Simulation summary

1. Rh(111)/RuAl(110) interface (fcc/CsCl structure), bottom-to-top order, commensurate at 10:5 surface unit cells, ≤2.5% strain, close-packed directions aligned: RPBE (remark: the same calculation in r2SCAN missed its lab check; an idealized interface) work of adhesion (between the lower Rh and the upper RuAl) 3.72 J/m²
2. Ir(111)-(2×2) with 0.25 ML of O in fcc sites, surface Ir atom (bonded to 9 Ir, and to C of the adsorbate; 1.2 Å below the adsorbate-free surface's top heavy atom) beside intact adsorbed aniline, adsorbed at a surface density of 0.98 × 10¹⁴ per cm²: RPBE ΔSCF on r2SCAN+rVV10 geometries (remark: its lab check passed, but had no case like this; a bond of the surface opens) core-level Ir 4f7/2 binding energy (from the Fermi level, calibrated to one measured line) 60.39 eV, core-level Ir 4f7/2 binding-energy shift (relative to the substrate's own line) -0.41 eV
3. gas-phase dissociative ionization e⁻ + ReO3Me → ReO2Me⁺ + O + 2 e⁻: ωB97M-V//ωB97X-D3(BJ) (remark: not checked against measurements) thermochemical threshold energy at 0 K 15.42 eV
4. splitting of a free SiF₂Cl₂ molecule into neutral SiFCl₂ and F fragments: B2GP-PLYP-D3(BJ)//ωB97X-D3(BJ) (remark: not checked against measurements) bond dissociation energy at 0 K 6.69 eV
5. wurtzite Al0.67Sc0.33N with Lu on 12.5% of the cation sites, stress-free, one quasi-random Al26Sc16Lu6N48 cell: HSE06 (remark: the same calculation in r2SCAN+rVV10 missed its lab check) optical permittivity perpendicular to c 4.96, optical permittivity along c 5.20
6. gaseous IrH(PF3)4⁻, doublet, anion of: hydridotetrakis(trifluorophosphine)iridium: ωB97X-D3(BJ) Ir-H distance 1.641 Å, shortest Ir-P distance (center to ligand) 2.185 Å, longest Ir-P distance (center to ligand) 2.356 Å, smallest H-Ir-P angle 85 degrees, largest H-Ir-P angle 180 degrees, smallest P-Ir-P angle 93 degrees
7. clean (0001) surface of cobalt in comparison with amorphous HfO₂ bearing 6.7 OH per square nanometer, initial uptake of MoO2Cl2 with no inhibitor, 10 Pa precursor partial pressure: transition-state theory on optB88-vdW//r2SCAN+rVV10 (no better than guessing on published processes) (remark: r2SCAN+rVV10 missed its lab check on sticking probabilities; first steps on ideal surfaces, not a film's selectivity; one patch of a glass that a learned potential made; the limits are for a further step that takes 1 s or no time; this approach missed its lab check on selectivity; uptake on Co(0001) may be too high) lower limit of log10 of the uptake rate on Co(0001) over that on HfO2 (550 °C) -1.4, upper limit of log10 of the uptake rate on Co(0001) over that on HfO2 (550 °C) 0.1
8. aqueous HO₂⁻ etch step that breaks the Hf-O bond of the HfO₂ model cluster Hf(OH)₃-OHf(OH)₃ but not the etchant's O-O bond, 3 extra explicit H2O, [etchant] = 1 M, incoming ligand coordinates to the metal first: ωB97M-V/SMD//B3LYP-D4 (remark: this method missed its lab check; the metal has fewer neighbors than in many solids, so may react far more easily than its film; the metal may hold too few waters; ωB97M-V's barriers on metals are below measured ones; forms with a further bridge, which can be much lower, were left out) gas-phase electronic part of the Gibbs energy barrier at 25 °C 36.7 kJ/mol, continuum solvation part of the Gibbs energy barrier at 25 °C 15.8 kJ/mol, zero-point part of the Gibbs energy barrier at 25 °C 4.1 kJ/mol, thermal enthalpy part of the Gibbs energy barrier at 25 °C -3.3 kJ/mol, entropic (-TΔS) part of the Gibbs energy barrier at 25 °C 6.8 kJ/mol
9. amorphous multicomponent oxide with In, Ga and Zn cations in a mole ratio of 1:1:4, In atom (neighbours O at 2.08, 2.14, 2.14, 2.15 and 2.21 Å; nearest metal Zn at 3.12 Å; 4.02 Å from the defect) at an O vacancy (charge +1; the missing O was bonded to 1 Ga and 3 Zn; nearest metals Ga at 1.7 Å, Zn at 1.7 Å, Zn at 2.2 Å, Zn at 2.6 Å and Zn at 2.9 Å): HSE06 on r2SCAN geometries (remark: not checked against measurements; a learned potential made the glass; this method's Ga and In couplings were 30 to 70% too small in two measured radicals; the isotropic part lacks core polarization; this form is never the stable one in HSE06) isotropic ¹¹⁵In hyperfine coupling -15.5 MHz, principal ¹¹⁵In hyperfine value (smallest in size) -15.1 MHz, principal ¹¹⁵In hyperfine value (middle in size) -15.5 MHz, principal ¹¹⁵In hyperfine value (largest in size) -15.7 MHz
10. gas-phase dissociative ionization e⁻ + Hacac → CH3C(CH)OH⁺ (rearranged) + CH3CO + 2 e⁻, parent molecule: acetylacetone (enol): PBE0-D3(BJ)//ωB97X-D3(BJ) thermochemical threshold energy at 0 K 11.85 eV
11. amorphous InGaZnO4, O atom (bonded to 1 In and 2 Zn; 3.66 Å from the defect) at interstitial H (charge -1; as H on metal; nearest metals Zn at 1.8 Å, In at 2.0 Å, Ga at 2.8 Å, Ga at 3.1 Å and In at 3.2 Å): r²SCAN (remark: such values missed their lab check; a learned potential made the glass; usually not the lowest form at this charge) quadrupole coupling C_Q of ¹⁷O 3.09 MHz, field-gradient asymmetry η 0.49
12. indium zinc oxide (amorphous, 2 In per 1 Zn), Zn atom (bonded to 4 O; 3.79 Å from the defect) at an O vacancy holding two H (charge 0; as two H on metals; the missing O was bonded to 4 In; nearest metals In at 2.1 Å, In at 2.2 Å, In at 2.7 Å, In at 3.0 Å and In at 3.5 Å): LAK on r2SCAN geometries (remark: such values missed their lab check; a learned potential made the glass; the structure isn't a minimum in HSE06) quadrupole coupling C_Q of ⁶⁷Zn -11.3 MHz
13. gas-phase dissociative ionization e⁻ + SeMe(CF3) → Se(CF3)⁺ + CH3 + 2 e⁻: CCSD(T)//ωB97X-D3(BJ) (remark: not checked against measurements) thermochemical threshold energy at 0 K 12.76 eV
14. gas-phase reaction OCHNCO → NCHO + CO: a collision-limit estimate on ωB97M-V//PBE0-D3(BJ) with Lindemann falloff (remark: not checked against measurements; the products need a change of spin) log10 of an upper bound on the rate constant in s⁻¹ (300 °C, in 100 Pa of N2) -16.0
15. gaseous CoI2, p = 10 Pa, p(N₂) = 100 Pa: unimolecular rate theory on ωB97M(2)//PBE0-D3(BJ) (remark: the same calculation in ωB97M-V missed its lab check on main-group rates; spin-orbit coupling is treated only roughly) log10 of an upper bound on the total one-step unimolecular decomposition rate in s⁻¹ (100 °C) -27.1, log10 of an upper bound on the total one-step unimolecular decomposition rate in s⁻¹ (200 °C) -19.2, log10 of an upper bound on the total one-step unimolecular decomposition rate in s⁻¹ (300 °C) -14.1, log10 of an upper bound on the total one-step unimolecular decomposition rate in s⁻¹ (400 °C) -10.5
16. titanium-doped HfO₂ in the polar Pca2_1 phase, Ti on 25% of cation sites, no applied stress, random alloy modelled by one Hf₂₄Ti₈O₆₄ SQS, single-domain, axis convention: 1 the longest axis, 3 parallel to P on the fluorite-referenced branch: r2SCAN+rVV10 (remark: not checked against measurements) piezoelectric constant d33 -2.5 pm/V, piezoelectric constant d31 -14.3 pm/V, piezoelectric constant d32 -2.8 pm/V, piezoelectric constant d15 -11.6 pm/V, piezoelectric constant d24 8.5 pm/V, piezoelectric constant d33,f of a clamped film (along c) -5.48 pm/V
17. Hf₀.₅Zr₀.₅O₂:Mg (Pca2₁, 3.12% cation-site substitution, 1.56% of O sites vacant for charge balance), +3% biaxial strain relative to the polar phase's (111) plane, lowest-energy orientation for this phase, one Zr₁₆Hf₁₅MgO₆₃ SQS cell: HSE06 on r2SCAN+rVV10 geometries (remark: not checked against measurements) energy relative to the polar Pca21 film 0.0 meV per formula unit
18. O at the coincidence interface of Ir(111) with N-terminated WC-type TaN(0001), one solute atom per 1.02 nm², matched at 16:13 surface cells, rotated by 13.9°, TaN strained by 2.7% and 2.7%: r²SCAN (remark: not checked against measurements; an idealized interface, with no sites tried inside the TaN) segregation energy from a substitutional site in bulk Ir (negative if bound) (most stable site) -2.21 eV
19. SiO₂/GaN stack with interfaces on the polar GaN faces, N atom (bonded to 4 Ga at 1.94 to 2.05 Å; 2.0 Å from the defect's centre; 1.2 Å into the GaN from the interface at the Ga face (0001) of GaN) at a Ga dangling bond (backed by three N) (charge 0; spin moment 1 μB; 0.6 Å into the GaN from the interface at the Ga face (0001) of GaN) in a stack: r2SCAN ΔSCF on HSE06 geometries (remark: atoms' shifts narrowly missed their lab check; one small model of the interface; the mean of any spin-split line) core-level N 1s binding-energy shift (relative to the mean line inside the GaN without the defect) 0.10 eV
20. MgAl₂O₄ spinel in Fd-3m, Re_Mg center: HSE06 (remark: this charge state isn't settled) distance from the Re atom to its nearest neighbour, O (charge +2) 1.89 Å, displacement of the Re atom from the lattice site (charge +2) 0.02 Å, distance from the Re atom to its nearest neighbour, O (charge +1) 1.98 Å, displacement of the Re atom from the lattice site (charge +1) 0.01 Å, distance from the Re atom to its nearest neighbour, O (charge 0) 2.07 Å, displacement of the Re atom from the lattice site (charge 0) 0.01 Å
21. amorphous SiOₓ with x = 1.5 (modelled as Si44O66), reaction Si-O + H2O → Si-OH + H-O of one molecule with one Si-O bond, at one 1.63 Å bond picked for a low product, with the attacked Si bonded to 4 O, and the leaving O to 2 Si at an angle of 153° to the bond, in the product: r2SCAN+rVV10 (remark: the glass is a bond-switching model) Bader charge of the attacked Si 3.27 e, Bader charge of the leaving O -1.48 e, Bader charge of the molecule's O -1.42 e, Bader charge of the transferred H 0.67 e
22. surface reaction AlH₂I_ads → AlHI_ads + H_ads on RhAl(110), Al/Rh termination: r2SCAN+rVV10//rev-vdW-DF2 (remark: the same calculation in rev-vdW-DF2 missed its lab check; a bond is so stretched that an adsorbate may be little more than its pieces) activation barrier from the adsorbed reactant 0.01 eV
23. reaction HfCl(OH)(g) + e⁻ → HfCl⁺(g) + OH(g) + 2e⁻: B2GP-PLYP-D3(BJ)//ωB97X-D3(BJ) (remark: not checked against measurements; the spin-orbit correction may lower a closed shell slightly too much) thermochemical threshold energy at 0 K 12.81 eV
24. bilayer of α-In2Se3-type Ga2S3 (fourfold side up) on α-In2Se3-type Ga2S3 (fourfold side down) sliding from AbBcA BaCcB to AbBcA CbAaC stacking, site order: bottom to top, uppercase = anion: r2SCAN+rVV10 (remark: not checked against measurements) 2D elastic constant C12 of one layer 47.9 N/m
25. gaseous IrCl3Br⁻, triplet, anion of: bromotrichloroiridium: r2SCAN-D4//ωB97X-D3(BJ) (remark: the singlet is spin-contaminated, so the true gap is probably about twice this) electronic energy of the singlet relative to the triplet 0.22 eV
26. amorphous Ga2O3, O atom (neighbours Ga at 1.86 Å (which has 3 O), Ga at 1.88 Å (4 O), Ga at 1.90 Å (5 O); 2.98 Å from the defect) at an O vacancy (charge +1; the missing O was bonded to 4 Ga; nearest metals Ga at 1.8 Å, Ga at 2.2 Å, Ga at 2.2 Å, Ga at 2.3 Å and Ga at 3.4 Å): HSE06 on r2SCAN geometries (remark: not checked against measurements; a learned potential made the glass; this form is never the stable one in HSE06) isotropic ¹⁷O hyperfine coupling -38.8 MHz, principal ¹⁷O hyperfine value (smallest in size) -27.6 MHz, principal ¹⁷O hyperfine value (middle in size) -27.9 MHz, principal ¹⁷O hyperfine value (largest in size) -60.9 MHz
27. the reaction MoO2(HCl)(NH)* → MoO2(NH)* + HCl* on Mo/N-terminated β-Mo2N(001): RPBE//rev-vdW-DF2 (remark: this method puts whole depositions too far uphill) reaction energy (each species adsorbed separately) 0.07 eV
28. BN in F-43m, Mgᵢ center: r²SCAN Bader charge of the Mg atom (defect charge +2) 1.66 e, Bader charge of the Mg atom (defect charge +1) 1.66 e, Bader charge of the Mg atom (defect charge 0) 1.67 e
29. bare TiN(100) versus amorphous SiO₂ with 4.1 OH per nm², initial uptake of (1-ethyl-1,4-cyclohexadiene)(ethylbenzene)ruthenium after the inhibitor acetic acid (100 Pa; a full layer wherever it stays), 10 Pa precursor partial pressure: transition-state theory on r2SCAN+rVV10 (no better than guessing on published processes) (remark: this method missed its lab check on sticking probabilities; first steps on ideal surfaces, not a film's selectivity; one patch of a glass that a learned potential made; the reference surface relaxed to a lower form; the slab has a lower form; this approach missed its lab check on selectivity; uptake on SiO2 is rough; uptake on TiN(100) may be too low) log10 of the uptake rate on TiN(100) over that on SiO2 (150 °C) -29.5, log10 of the uptake rate on TiN(100) over that on SiO2 (250 °C) -24.7
30. H-terminated Si(001)-(2×1) with rebonded SB steps, reaction Si3H8(g) + H* → SiH3* + Si2H6(g) (exchange with a surface group; the molecule's Si atom gives one of its own H atoms to the leaving group, and takes the surface's) at a surface Si atom that is rebonded to a step, 4.73 nm² surface cell: transition-state theory on ωB97M-V//r2SCAN+rVV10 (remark: not checked against measurements; a lower path may exist) log10 of the rate constant of crossing the barrier in s⁻¹ (from the adsorbed state, 800 °C) 3.7, log10 of the rate constant of crossing the barrier in s⁻¹ (from the adsorbed state, 1000 °C) 5.1
31. anatase-type TiO₂ with a clean exposed (101) plane, ordered monolayer of the phosphonic acid C12H11O3P (R-PO(OH)2 → RPO3H* + H*, R = biphenyl-4-yl, H* on a surface anion): r2SCAN+rVV10 on rev-vdW-DF2 geometries (remark: not checked against measurements; a small difference, which magnifies errors) reaction energy per added molecule (on going from 2.58 to 3.45 per nm², negative if favourable) -3.1 eV
32. monoclinic ZrO2 in P21/c, Zn on Zr's site, charge -2, atom: Zr with 7 O at 1.98 to 2.31 Å, 3.8 Å from the defect: PBEsol ΔSCF on r2SCAN geometries (remark: such values missed their lab check, which had only other elements) core-level Zr 3d binding-energy shift (relative to the perfect crystal) -0.49 eV